- (001)-oriented Zr3P surface in #86: DFT-r2SCAN work function 3.75 eV
- (110)-oriented HfRu3B surface in #221: DFT-r2SCAN work function 4.36 eV
- (321)-oriented W2Mo3Si3 surface in #72: DFT-r2SCAN work function 4.41 eV
- PrZnGe in P63/mmc, (11-28) surface: DFT-r2SCAN work function 3.57 eV
- (021)-oriented C49 titanium disilicide surface in #63: DFT-r2SCAN work function 4.85 eV [expt.: TiSi2 (Fddd): work function 3.95 eV]
- (201)-oriented Hf5C4O surface in #12: DFT-r2SCAN work function 3.13 eV
- (001)-oriented Ti8CN2 surface in #12: DFT-r2SCAN work function 4.22 eV
- (11-1)-oriented Y5Ru2 surface in #15: DFT-r2SCAN work function 3.04 eV
- (132)-oriented ScPt2Si surface in #63: r2SCAN+rVV10 work function 4.16 eV
- (010)-oriented WMo surface in #65: DFT-r2SCAN work function 4.70 eV
- (132)-oriented Zr3SiO surface in #63: DFT-PBEsol work function 3.53 eV
- Zr3TiCu2 in P4mm, (110) surface: DFT-r2SCAN work function 3.83 eV
- (114)-oriented TiW3 surface in #71: DFT-r2SCAN work function 4.28 eV
- (010)-oriented MnFe5Al6 surface in #65: DFT-r2SCAN work function 4.59 eV
- Zn2Ni3SnO8 in C2/m, (110) surface: DFT-r2SCAN work function 4.25 eV
- (131)-oriented Mg3NiRh2 surface in #65, non-spin-polarized: DFT-r2SCAN work function 4.20 eV
- (010)-oriented Tm2AlSi2 surface in #71: DFT-r2SCAN work function 4.36 eV
- Ti3MoIr in I4mm, (110) surface: DFT-r2SCAN work function 4.39 eV
- (001)-oriented Pd13Se2 surface in #2: DFT-r2SCAN work function 4.84 eV
- Y4GeS3 in R-3m, (01-18) surface: r2SCAN+rVV10 work function 2.90 eV
- (11-26)-oriented Zr3Ru4In surface in #166: DFT-r2SCAN work function 3.71 eV
- TiCuSi in Pnma, (112) surface: DFT-r2SCAN work function 4.52 eV
- (100)-oriented VGe surface in #198: DFT-r2SCAN work function 4.23 eV
- LiRu3Al4 in Pmmm, (011) surface: DFT (LDA) work function 3.20 eV